First-principles data

According to r²SCAN+D3(BJ), LiNaSO4 in I-4 (remark: without LO-TO splitting) has a highest Γ-point phonon frequency of 1122 cm^-1.

At the DFT (r2SCAN) level, BaRuFeSe₆ in P312, #149 (remark: doubtful: it relaxed to a cell whose proportions differ from the given one's by over 8%; without LO-TO splitting) shows a highest Γ-point phonon frequency of 275 cm^-1.

At the DFT (PBEsol) level, CaCuSn in P4/nmm, #129 (remark: without LO-TO splitting) shows a highest Γ-point phonon frequency of 198 cm^-1.

According to DFT (PBEsol), Pb₂SnZnSe₄ in Pm, #6 (constrained to the Pb₂SnZnS₄ lattice) (remark: without LO-TO splitting) has a highest Γ-point phonon frequency of 214 cm^-1.